Calculated properties

[DFT-PBEsol] α-Ta2C, (0001) biaxial strain, ε = -0.5%: E_strain = 1.319 meV/atom, mean biaxial stress (tension positive) = -2.934 GPa